PtNi<sub>6</sub>Mo (space group Fmmm, #69); DFT-r2SCAN; enthalpy of formation -0.01 eV per atom
Ta2MnB2 (space group Immm); DFT-r2SCAN; real part of the dielectric function at 633 nm 0.58; imaginary part of the dielectric function at 633 nm 22
C<sub>8</sub>H<sub>8</sub>Ag<sub>2</sub>N<sub>4</sub>O<sub>5</sub>S (space group P-1, #2); r²SCAN+rVV10; shear modulus G 9.7 GPa; elastic modulus (E) 26.9 GPa; Poisson's ratio 0.38; crystallographic density D<sub>x</sub> 2.92 g cm⁻³; inverse volume compressibility 29.2 GPa; universal anisotropy index A^U 12
Ru<sub>2</sub>CoMn<sub>3</sub>As<sub>3</sub> (space group Amm2, #38); DFT-r2SCAN; enthalpy of formation -0.34 eV per atom